Calculated properties

Compound & Space group & Method & Density [g/cm³] & Cohesive energy [eV/atom] & measured \\
\hline
NaMnSi$_{2}$O$_{6}$ & C2/c, No. 15 & r2SCAN+rVV10 & 3.64 & 5.85 & density 3.51 g/cm³ (clinopyroxene) \\